Computed values

- Sr₄Ga₆O₁₂S in I4̄3m, no. 217, +2.25% biaxial strain in the (001) plane, other dimensions held: r²SCAN strain energy Es 9.277 meV/atom, average in-plane stress (σxx + σyy)/2 (tensile > 0) 3.667 GPa
- Sr2ZrO2Se2 in I4/mmm: SevenNet-0 (machine-learned potential) B0 66 GPa
- Sr₂SeI₂ in P3̄m1, no. 164: HSE06+D3(BJ) theoretical lowest direct band-gap energy E_dir 4.389 eV, median energy of optical excitations 7.680 eV
- NbMo2SiN2 in P4mm: r²SCAN E_form -0.24 eV atom⁻¹